Calculated properties

Calculations on N segregated at the Σ3 (112)[1-10] symmetric tilt grain boundary in fcc Rh (one solute atom per 0.71 nm²) with PBEsol (remark: only its sign in r2SCAN was checked against measurements) yield a Rice-Wang strengthening energy per solute atom (positive = strengthening, negative = embrittling), solute in its most stable site on either fracture surface of -1.68 eV.
With r2SCAN, we obtain for W substituting for Al at the Σ5 (310)[001] symmetric tilt grain boundary in CsCl-type RhAl (one solute atom per 0.84 nm²) (remark: not checked against measurements) a Rice-Wang strengthening energy per solute atom (positive = strengthening, negative = embrittling), solute in its most stable site on either fracture surface of 0.04 eV, a change in work of separation per area, solute in the most favourable surface site on either side of the fracture of 0.01 J m-2 and a surface segregation energy from a substitutional site in bulk RhAl, solute at its most stable site on either fracture surface (negative if bound) of -1.43 eV.